| Formula | Symmetry | Functional | Heat of formation [eV per atom] |
|---|---|---|---|
| Mn2NAs | #187 | SevenNet-l3i5 (machine-learned potential) | -0.16 |
| Ti6VSiC4 | #187 | PET-OMat-S (machine-learned potential) | -0.70 |